Relaxed structures from a DFT study of Zr(C2H4)Cl3 adsorbed on Al-terminated D023-ZrAl3(110)

They can include metastable forms and reference structures, such as a clean host or a free molecule. Learned potentials proposed many of the starting structures, and made any amorphous part.

A slab (Al66C2Cl3H4Zr19), relaxed in rev-vdW-DF2 with the first 48 atoms held:
94
Lattice="12.1265 0 0 -0.2084 12.1247 0 0 0 25" pbc="T T F"
Al 6.063 0 6
Al 0.993 1.01 6
Al 8.05 2.021 6
Al 2.979 3.031 6
Al 10.036 4.042 6
Al 4.966 5.052 6
Al -0.104 6.062 6
Al 6.952 7.073 6
Al 1.882 8.083 6
Al 8.938 9.094 6
Al 3.869 10.104 6
Al 10.925 11.114 6
Al 3.529 0.505 7.417
Zr 10.662 1.439 7.417
Zr 5.437 2.602 7.417
Al 0.444 3.537 7.417
Al 7.502 4.546 7.417
Zr 2.508 5.481 7.417
Zr 9.41 6.644 7.417
Al 4.416 7.579 7.417
Al 11.474 8.588 7.417
Zr 6.481 9.523 7.417
Zr 1.256 10.685 7.417
Al 8.389 11.62 7.417
Al 6.063 0 8.834
Al 0.993 1.01 8.834
Al 8.05 2.021 8.834
Al 2.979 3.031 8.834
Al 10.036 4.042 8.834
Al 4.966 5.052 8.834
Al -0.104 6.062 8.834
Al 6.952 7.073 8.834
Al 1.882 8.083 8.834
Al 8.938 9.094 8.834
Al 3.869 10.104 8.834
Al 10.925 11.114 8.834
Zr 3.451 0.581 10.25
Al 10.584 1.516 10.25
Al 5.515 2.525 10.25
Zr 0.522 3.46 10.25
Zr 7.423 4.623 10.25
Al 2.43 5.558 10.25
Al 9.488 6.567 10.25
Zr 4.495 7.502 10.25
Zr 11.396 8.665 10.25
Al 6.403 9.599 10.25
Al 1.334 10.608 10.25
Zr 8.467 11.543 10.25
Al 6.063 0.001 11.578
Al 8.054 2.021 11.572
Al 10.039 4.04 11.618
Al -0.104 6.065 11.579
Al 1.876 8.098 11.555
Al 3.869 10.108 11.58
Al 0.997 1.03 11.726
Al 2.956 3.019 11.721
Al 4.962 5.052 11.684
Al 6.943 7.058 11.696
Al 8.955 9.102 11.7
Al 10.911 11.102 11.736
Zr 5.445 2.583 13.036
Zr 2.483 5.515 13.037
Zr 6.478 9.529 13.033
Zr 1.278 10.7 13.033
Zr 10.648 1.454 13.058
Zr 9.429 6.629 13.09
Al 11.429 8.681 13.288
Al 3.461 0.586 13.425
Al 0.456 3.526 13.428
Al 7.429 4.596 13.376
Al 4.481 7.522 13.399
Al 8.499 11.521 13.395
Al 8.035 1.979 14.212
Al 1.917 8.137 14.191
Al 3.882 10.122 14.224
Al 5.863 12.112 14.228
Al -0.04 6.119 14.305
Al 9.988 4.006 14.387
Al 0.995 1.058 14.539
Al 2.948 3.044 14.533
Al 4.933 5.032 14.456
Al 6.908 7.089 14.558
Al 8.857 9.04 14.579
Al 10.977 11.153 14.707
Zr 9.609 6.717 16.082
C 10.637 10.211 16.497
C 9.493 9.187 16.592
Cl -0.117 6.768 16.724
H 11.606 9.713 16.669
Cl 9.668 4.255 16.771
Cl 7.229 6.791 16.93
H 8.552 9.68 16.902
H 10.528 10.995 17.267
H 9.667 8.491 17.464

A slab (Al66C2Cl3H4Zr19), relaxed in rev-vdW-DF2 with the first 48 atoms held:
94
Lattice="12.1265 0 0 -0.2084 12.1247 0 0 0 25" pbc="T T F"
Al 6.063 0 6
Al 0.993 1.01 6
Al 8.05 2.021 6
Al 2.979 3.031 6
Al 10.036 4.042 6
Al 4.966 5.052 6
Al -0.104 6.062 6
Al 6.952 7.073 6
Al 1.882 8.083 6
Al 8.938 9.094 6
Al 3.869 10.104 6
Al 10.925 11.114 6
Al 3.529 0.505 7.417
Zr 10.662 1.439 7.417
Zr 5.437 2.602 7.417
Al 0.444 3.537 7.417
Al 7.502 4.546 7.417
Zr 2.508 5.481 7.417
Zr 9.41 6.644 7.417
Al 4.416 7.579 7.417
Al 11.474 8.588 7.417
Zr 6.481 9.523 7.417
Zr 1.256 10.685 7.417
Al 8.389 11.62 7.417
Al 6.063 0 8.834
Al 0.993 1.01 8.834
Al 8.05 2.021 8.834
Al 2.979 3.031 8.834
Al 10.036 4.042 8.834
Al 4.966 5.052 8.834
Al -0.104 6.062 8.834
Al 6.952 7.073 8.834
Al 1.882 8.083 8.834
Al 8.938 9.094 8.834
Al 3.869 10.104 8.834
Al 10.925 11.114 8.834
Zr 3.451 0.581 10.25
Al 10.584 1.516 10.25
Al 5.515 2.525 10.25
Zr 0.522 3.46 10.25
Zr 7.423 4.623 10.25
Al 2.43 5.558 10.25
Al 9.488 6.567 10.25
Zr 4.495 7.502 10.25
Zr 11.396 8.665 10.25
Al 6.403 9.599 10.25
Al 1.334 10.608 10.25
Zr 8.467 11.543 10.25
Al 10.033 4.046 11.549
Al 6.068 0.006 11.598
Al -0.099 6.066 11.579
Al 1.88 8.078 11.581
Al 3.861 10.108 11.56
Al 0.989 1.008 11.686
Al 8.044 2.025 11.652
Al 2.97 3.013 11.709
Al 4.983 5.06 11.702
Al 6.958 7.08 11.673
Al 8.951 9.118 11.719
Al 10.899 11.101 11.719
Zr 10.646 1.462 13.033
Zr 2.507 5.475 13.046
Zr 9.431 6.646 13.035
Zr 6.455 9.545 13.034
Zr 1.248 10.662 13.033
Zr 5.453 2.591 13.064
Al 3.449 0.569 13.373
Al 7.461 4.596 13.387
Al 4.491 7.493 13.411
Al 11.396 8.661 13.437
Al 8.394 11.616 13.396
Al 0.552 3.449 13.45
Al 10.093 4.075 14.168
Al -0.082 6.063 14.227
Al 1.881 8.065 14.23
Al 3.832 10.073 14.193
Al 5.791 12.088 14.349
Al 6.989 7.111 14.437
Al 0.96 0.968 14.463
Al 8.111 2.037 14.479
Al 8.927 9.141 14.54
Al 10.874 11.122 14.537
Al 3.01 3.02 14.616
Al 4.934 5.04 14.572
Zr 5.884 2.501 16.23
H 9.241 2.626 16.493
Cl 5.79 0.009 16.739
C 8.317 2.058 16.681
H 8.569 0.997 16.822
Cl 5.53 5.015 16.819
Cl 3.349 2.423 16.884
C 7.492 2.663 17.756
H 7.777 3.674 18.061
H 7.26 2.019 18.615

A slab (Al66C2Cl3H4Zr19), relaxed in rev-vdW-DF2 with the first 48 atoms held:
94
Lattice="12.1265 0 0 -0.2084 12.1247 0 0 0 25" pbc="T T F"
Al 6.063 0 6
Al 0.993 1.01 6
Al 8.05 2.021 6
Al 2.979 3.031 6
Al 10.036 4.042 6
Al 4.966 5.052 6
Al -0.104 6.062 6
Al 6.952 7.073 6
Al 1.882 8.083 6
Al 8.938 9.094 6
Al 3.869 10.104 6
Al 10.925 11.114 6
Al 3.529 0.505 7.417
Zr 10.662 1.439 7.417
Zr 5.437 2.602 7.417
Al 0.444 3.537 7.417
Al 7.502 4.546 7.417
Zr 2.508 5.481 7.417
Zr 9.41 6.644 7.417
Al 4.416 7.579 7.417
Al 11.474 8.588 7.417
Zr 6.481 9.523 7.417
Zr 1.256 10.685 7.417
Al 8.389 11.62 7.417
Al 6.063 0 8.834
Al 0.993 1.01 8.834
Al 8.05 2.021 8.834
Al 2.979 3.031 8.834
Al 10.036 4.042 8.834
Al 4.966 5.052 8.834
Al -0.104 6.062 8.834
Al 6.952 7.073 8.834
Al 1.882 8.083 8.834
Al 8.938 9.094 8.834
Al 3.869 10.104 8.834
Al 10.925 11.114 8.834
Zr 3.451 0.581 10.25
Al 10.584 1.516 10.25
Al 5.515 2.525 10.25
Zr 0.522 3.46 10.25
Zr 7.423 4.623 10.25
Al 2.43 5.558 10.25
Al 9.488 6.567 10.25
Zr 4.495 7.502 10.25
Zr 11.396 8.665 10.25
Al 6.403 9.599 10.25
Al 1.334 10.608 10.25
Zr 8.467 11.543 10.25
Al 10.03 4.041 11.587
Al -0.099 6.056 11.587
Al 1.878 8.09 11.565
Al 3.871 10.107 11.579
Al 5.848 12.122 11.572
Al 1.006 1.03 11.715
Al 8.046 2.034 11.67
Al 2.956 3.017 11.712
Al 4.958 5.044 11.666
Al 6.942 7.058 11.693
Al 8.959 9.112 11.717
Al 10.926 11.124 11.686
Zr 10.658 1.458 13.024
Zr 5.423 2.577 13.023
Zr 2.493 5.502 13.029
Zr 1.274 10.683 13.037
Zr 9.43 6.624 13.078
Zr 6.481 9.527 13.052
Al 7.443 4.563 13.286
Al 3.449 0.572 13.425
Al 0.479 3.513 13.388
Al 4.495 7.503 13.408
Al 11.413 8.667 13.387
Al 8.447 11.582 13.456
Al 1.913 8.109 14.202
Al 3.886 10.104 14.23
Al 5.846 12.116 14.221
Al 10.029 4 14.332
Al -0.037 6.1 14.322
Al 4.949 5.006 14.423
Al 0.984 1.052 14.539
Al 8.007 2.005 14.486
Al 2.95 3.03 14.537
Al 6.944 7.088 14.526
Al 10.941 11.153 14.467
Al 8.918 9.073 14.625
Zr 9.506 6.239 16.045
C 8.344 2.813 16.348
C 9.527 3.788 16.421
H 10.467 3.243 16.63
H 7.398 3.33 16.577
Cl 11.914 6.092 16.746
Cl 7.103 6.263 16.808
Cl 9.502 8.678 16.907
H 8.464 1.988 17.073
H 9.435 4.437 17.345

A slab (Al66C2Cl3H4Zr19), relaxed in rev-vdW-DF2 with the first 48 atoms held:
94
Lattice="12.1265 0 0 -0.2084 12.1247 0 0 0 25" pbc="T T F"
Al 6.063 0 6
Al 0.993 1.01 6
Al 8.05 2.021 6
Al 2.979 3.031 6
Al 10.036 4.042 6
Al 4.966 5.052 6
Al -0.104 6.062 6
Al 6.952 7.073 6
Al 1.882 8.083 6
Al 8.938 9.094 6
Al 3.869 10.104 6
Al 10.925 11.114 6
Al 3.529 0.505 7.417
Zr 10.662 1.439 7.417
Zr 5.437 2.602 7.417
Al 0.444 3.537 7.417
Al 7.502 4.546 7.417
Zr 2.508 5.481 7.417
Zr 9.41 6.644 7.417
Al 4.416 7.579 7.417
Al 11.474 8.588 7.417
Zr 6.481 9.523 7.417
Zr 1.256 10.685 7.417
Al 8.389 11.62 7.417
Al 6.063 0 8.834
Al 0.993 1.01 8.834
Al 8.05 2.021 8.834
Al 2.979 3.031 8.834
Al 10.036 4.042 8.834
Al 4.966 5.052 8.834
Al -0.104 6.062 8.834
Al 6.952 7.073 8.834
Al 1.882 8.083 8.834
Al 8.938 9.094 8.834
Al 3.869 10.104 8.834
Al 10.925 11.114 8.834
Zr 3.451 0.581 10.25
Al 10.584 1.516 10.25
Al 5.515 2.525 10.25
Zr 0.522 3.46 10.25
Zr 7.423 4.623 10.25
Al 2.43 5.558 10.25
Al 9.488 6.567 10.25
Zr 4.495 7.502 10.25
Zr 11.396 8.665 10.25
Al 6.403 9.599 10.25
Al 1.334 10.608 10.25
Zr 8.467 11.543 10.25
Al 10.043 4.045 11.546
Al 8.051 2.027 11.595
Al -0.104 6.068 11.581
Al 1.878 8.083 11.586
Al 3.866 10.096 11.562
Al 5.845 12.12 11.626
Al 1.007 1.039 11.735
Al 2.98 3.026 11.712
Al 4.982 5.064 11.721
Al 6.936 7.065 11.708
Al 8.938 9.097 11.691
Al 10.926 11.116 11.683
Zr 10.643 1.451 13
Zr 5.457 2.588 13.049
Zr 2.494 5.498 13.04
Zr 6.46 9.525 13.04
Zr 1.231 10.701 13.045
Zr 9.405 6.665 13.051
Al 8.406 11.597 13.19
Al 0.528 3.435 13.429
Al 7.442 4.616 13.415
Al 4.471 7.517 13.405
Al 11.389 8.679 13.427
Al 3.437 0.587 13.499
Al 10.074 4.066 14.168
Al 12.02 6.079 14.228
Al 1.863 8.106 14.233
Al 3.836 10.097 14.197
Al 8.062 2.079 14.306
Al 6.06 0.01 14.399
Al 2.994 3.051 14.525
Al 4.97 5.059 14.529
Al 6.921 7.059 14.518
Al 8.919 9.065 14.607
Al 10.973 11.147 14.592
Al 0.989 1.026 14.792
Zr 8.638 11.694 15.986
C 0.113 0.808 16.637
Cl 8.726 1.99 16.7
Cl 6.124 11.709 16.722
C 11.038 11.759 16.683
H 11.709 1.763 16.79
Cl 8.765 9.377 17.004
H 11.554 10.824 16.971
H 0.875 0.711 17.429
H 10.318 11.902 17.537

A slab (Al66C2Cl3H4Zr19), relaxed in rev-vdW-DF2 with the first 48 atoms held:
94
Lattice="12.1265 0 0 -0.2084 12.1247 0 0 0 25" pbc="T T F"
Al 6.063 0 6
Al 0.993 1.01 6
Al 8.05 2.021 6
Al 2.979 3.031 6
Al 10.036 4.042 6
Al 4.966 5.052 6
Al -0.104 6.062 6
Al 6.952 7.073 6
Al 1.882 8.083 6
Al 8.938 9.094 6
Al 3.869 10.104 6
Al 10.925 11.114 6
Al 3.529 0.505 7.417
Zr 10.662 1.439 7.417
Zr 5.437 2.602 7.417
Al 0.444 3.537 7.417
Al 7.502 4.546 7.417
Zr 2.508 5.481 7.417
Zr 9.41 6.644 7.417
Al 4.416 7.579 7.417
Al 11.474 8.588 7.417
Zr 6.481 9.523 7.417
Zr 1.256 10.685 7.417
Al 8.389 11.62 7.417
Al 6.063 0 8.834
Al 0.993 1.01 8.834
Al 8.05 2.021 8.834
Al 2.979 3.031 8.834
Al 10.036 4.042 8.834
Al 4.966 5.052 8.834
Al -0.104 6.062 8.834
Al 6.952 7.073 8.834
Al 1.882 8.083 8.834
Al 8.938 9.094 8.834
Al 3.869 10.104 8.834
Al 10.925 11.114 8.834
Zr 3.451 0.581 10.25
Al 10.584 1.516 10.25
Al 5.515 2.525 10.25
Zr 0.522 3.46 10.25
Zr 7.423 4.623 10.25
Al 2.43 5.558 10.25
Al 9.488 6.567 10.25
Zr 4.495 7.502 10.25
Zr 11.396 8.665 10.25
Al 6.403 9.599 10.25
Al 1.334 10.608 10.25
Zr 8.467 11.543 10.25
Al 6.068 0.001 11.61
Al 8.054 2.028 11.557
Al 10.04 4.043 11.582
Al -0.103 6.061 11.584
Al 1.877 8.082 11.553
Al 3.863 10.095 11.608
Al 1.004 1.017 11.716
Al 2.984 3.027 11.691
Al 4.983 5.068 11.705
Al 6.941 7.064 11.714
Al 8.947 9.11 11.716
Al 10.925 11.099 11.699
Zr 10.669 1.43 13.041
Zr 5.472 2.615 13.009
Zr 9.426 6.632 13.037
Zr 6.462 9.536 13.035
Zr 2.514 5.455 13.053
Zr 1.262 10.678 13.066
Al 3.502 0.564 13.314
Al 7.454 4.62 13.398
Al 4.475 7.514 13.391
Al 11.408 8.637 13.401
Al 8.419 11.572 13.411
Al 0.554 3.42 13.456
Al 8.076 2.045 14.189
Al 10.057 4.034 14.23
Al -0.1 6.033 14.232
Al 1.858 8.047 14.181
Al 6.068 0.006 14.374
Al 3.881 10.047 14.352
Al 5.015 5.07 14.506
Al 6.941 7.079 14.525
Al 8.923 9.095 14.516
Al 10.874 11.072 14.479
Al 3.053 3.069 14.637
Al 0.875 0.962 14.72
Zr 3.177 0.358 16.194
H 11.983 0.437 16.737
Cl 5.771 0.477 16.669
Cl 3.493 9.988 16.676
C 0.838 0.91 16.91
Cl 3.324 2.832 16.956
H 0.7 1.966 17.173
C 1.696 0.135 17.837
H 1.178 11.227 18.029
H 2.035 0.651 18.744
